Simulation summary

PBEsol predicts that CsPbSb (P63mc) (remark: doubtful) has a static dielectric constant ε$_{0}$ of 15.4.
PBEsol predicts that Mg5Se4Te (R3m) has a static dielectric constant ε$_{0}$ of 7.5.